Simulation summary

Crystal; Space group; Case; Functional; Result
Ce4NS3Cl3; Cmc2_1; (010) surface, S termination above 2 Cl; r²SCAN; outward relaxation of surface S atoms relative to the slab center -0.12 angstrom
Ba2LaTaO6; C2/m; (111) surface, O termination above O and O; r²SCAN; outward relaxation of surface O atoms relative to the slab center -0.45 angstrom
LaPd2Ge2; I4/mmm; (101) surface, ending in half a plane of La over Pd; r²SCAN; outward relaxation of surface La atoms relative to the slab center -0.34 angstrom
ordered Sr0.5Ca0.5O; I4_1/amd; (100) surface, SrCaO2 termination above SrCaO2; r²SCAN; "outward relaxation of surface O atoms relative to the slab center -0.09 angstrom; outward relaxation of surface Sr atoms relative to the slab center 0.04 angstrom; outward relaxation of surface Ca atoms relative to the slab center -0.12 angstrom"
Mg2InSbN4; Pmn21; (110) surface, ending in InN over MgN; r²SCAN; "outward relaxation of surface N atoms relative to the slab center -0.01 angstrom; outward relaxation of surface In atoms relative to the slab center -0.24 angstrom"
cubic double perovskite Ba2MgReO6; -; (111) surface, a half layer of Mg termination above BaO3; r²SCAN; outward relaxation of surface Mg atoms relative to the slab center -0.48 angstrom
Y3Zn3Al2; Cmcm; (100) surface, Y3Zn3Al2 termination above Y3Zn3Al2; r²SCAN; "outward relaxation of surface Y atoms relative to the slab center -0.05 angstrom; outward relaxation of surface Al atoms relative to the slab center 0.06 angstrom"
Rb2UO2Cl4·2H2O; P-1; (010) surface, ending in Cl over H; r²SCAN; outward relaxation of surface Cl atoms relative to the slab center -0.05 angstrom
Sc5Si3; P6_3/mcm; (10-11) surface, a half layer of Sc termination above Si; r²SCAN; outward relaxation of surface Sc atoms relative to the slab center -0.27 angstrom
Mg3IrO6; R-3; (11-20) surface, ending in half a plane of Mg over O; r²SCAN; outward relaxation of surface Mg atoms relative to the slab center -0.83 angstrom
Bi2CoO3(SO4); Pbcm; (121) surface, O termination above Co (out of CoO), O (out of CoO) and BiO; r2SCAN+U+rVV10; outward relaxation of surface O atoms relative to the slab center 0.02 angstrom
Cu5As2; Ibam; (010) surface, a half layer of Cu termination above Cu and As; r²SCAN; outward relaxation of surface Cu atoms relative to the slab center -0.68 angstrom
LiPdGaF6; P-31c; (0001) surface, a half layer of Pd termination above 3 F; r²SCAN; outward relaxation of surface Pd atoms relative to the slab center -0.99 angstrom
C12H10N2O4SZn; C2/c; (010) surface, 2 O termination above S, 2 O, a half layer of H, Zn, C2H2, C2N2 and C4H2; r2SCAN+rVV10; outward relaxation of surface O atoms relative to the slab center -0.29 angstrom
Sc2RuAg3; P4/mmm; (100) surface, a half layer of RuAg2 termination above Sc2Ag; r²SCAN; outward relaxation of surface Ru atoms relative to the slab center -0.43 angstrom
Mn2CoAl3; P4/mmm; (100) surface, a half layer of Mn2Co termination above 3 Al; r²SCAN; "outward relaxation of surface Mn atoms relative to the slab center -0.02 angstrom; outward relaxation of surface Co atoms relative to the slab center 0.01 angstrom"
Ba3Al5; P6_3/mmc; (0001) surface, a half layer of Ba termination above Al; r²SCAN; outward relaxation of surface Ba atoms relative to the slab center -0.69 angstrom
Bi6RuO12; P-1; (1-10) surface, Bi termination above O; r²SCAN; outward relaxation of surface Bi atoms relative to the slab center -0.19 angstrom
SrAg2; Imma; (101) surface, 2 Ag termination above Sr; r²SCAN; outward relaxation of surface Ag atoms relative to the slab center -0.06 angstrom
Pt2RhSb; P4/mmm; (101) surface, a half layer of PtSb termination above PtRh; r²SCAN; "outward relaxation of surface Pt atoms relative to the slab center -0.24 angstrom; outward relaxation of surface Sb atoms relative to the slab center -0.24 angstrom"
FePt5; Cmmm; (131) surface, ending in FePt5 over FePt5; r²SCAN; "outward relaxation of surface Pt atoms relative to the slab center -0.01 angstrom; outward relaxation of surface Fe atoms relative to the slab center -0.10 angstrom"
Fe(SO4)2; C2/m; (11-2) surface, ending in O over O (out of SO), S (out of SO), O, O, O, O (out of SO), Fe, S (out of SO) and O; r2SCAN+rVV10; outward relaxation of surface O atoms relative to the slab center -0.42 angstrom
InTeCl; P2_1/c; (100) surface, TeCl termination above In; r2SCAN+rVV10; "outward relaxation of surface Te atoms relative to the slab center -0.07 angstrom; outward relaxation of surface Cl atoms relative to the slab center 0.03 angstrom"
Sc2IrO6; P4_2/mnm; (100) surface, O termination above 2 O; r²SCAN; outward relaxation of surface O atoms relative to the slab center 0.06 angstrom